First-principles data

formula, space group, system, functional, remark, result
Ge, Fd-3m, "interstitial H at the intrinsic stacking fault on (111), charge +1, relative to its lowest site in the bulk", HSE06 on r2SCAN geometries (VASP), not checked against measurements, relative energy of the site adjacent to 2 germanium atoms at a distance of 1.6 Å from the middle of the fault -0.057 eV
interstitial H near the interface of amorphous HfO2 on amorphous InGaZn4O7, -, "5.8 Å into the amorphous HfO2 from interface 2, bonded to 1 O at charge +1, bonded to 2 Hf at charge -1", TASK, one site in one model; a metastable level in HSE06; the same calculation in HSE06 missed its lab check, (0/-1) charge transition level above the a-InGaZn₄O₇ VBM 1.31 eV
gas-phase reaction MoH2(EtCp)2 → MoH2(EtCp) + EtCp, -, -, ωB97M(2)//PBE0-D3(BJ), not checked against measurements; far from the other functionals; a ground state's spin is unsure, molar reaction enthalpy at 298 K 542.3 kJ/mol
gas-phase reaction MoCl5(OMe2) → MoCl5 + Me2O, -, -, ωB97M-V//PBE0-D3(BJ), this method missed its lab check, ΔH_diss(298 K) of the bond 63.6 kJ/mol; reaction free energy at 298 K and 1 bar 18 kJ/mol; reaction free energy at 500 K and 1 bar -13 kJ/mol; reaction free energy at 700 K and 1 bar -44 kJ/mol
an isolated pair of neutral Ge and Ta atoms, -, "lowest electronic state found, head-on collision, by centre-of-mass energy", scalar-relativistic ωB97M-V, "not checked against measurements; lacks spin-orbit coupling, which matters here", minimum internuclear distance at a collision energy of 1 eV 1.869 Å; minimum internuclear distance at a collision energy of 3 eV 1.786 Å; minimum internuclear distance at a collision energy of 10 eV 1.617 Å; minimum internuclear distance at a collision energy of 30 eV 1.394 Å; minimum internuclear distance at a collision energy of 100 eV 1.124 Å
"anatase TiO₂:Ga,H (2 Ga replacing Ti, 2 interstitial H, 8-formula-unit cell)", -, "relaxed to zero stress, lowest-energy configuration sampled", LDA, the same calculation in r2SCAN+rVV10 missed its lab check; these methods wrongly put other TiO2 phases below rutile, ΔE_tot w.r.t. the rutile-type phase 24.3 meV per formula unit
"Si-monolayer-covered Ge(001)-(2×1), H-terminated except at the reaction site", -, "reaction Cl* + H* → HCl(g) (recombinative desorption) at neighbouring atoms of two dimers in one row (Si-Cl and Si-H), 2.56 nm² supercell", HSE06-D3(BJ)//r2SCAN+rVV10, "not checked against measurements; a state with two lone dangling bonds may have a lower, spin-polarized form", "reaction energy including product desorption 3.14 eV; E_rxn, adsorbed final state, no desorption 2.88 eV; product desorption energy 0.26 eV"
B20 PtAl, -, -, r2SCAN + Boltzmann transport, this method missed its lab check, phonon contribution to the electrical resistivity at 295 K 22.5 μΩ-cm; phonon contribution to the electrical resistivity at 373 K 28.8 μΩ-cm; phonon contribution to the electrical resistivity at 673 K 51.5 μΩ-cm